First-principles data

Formula & Space group & System & Method & Lattice parameter along the a axis [Å] & Unit-cell parameter b [Å] & Cell length c [Å] & Density [g/cc] & Mean nearest-neighbour (NN) spacing [Å] & min. Cl–1NN distance [Å] \\
\hline
ThSe$_{2}$Cl$_{2}$ & C2/m & (001) in-plane biaxial strain of +1.5% & r2SCAN+D3(BJ) & 7.049 & 13.55 & 6.776 & 5.076 & 2.622 & 2.795 \\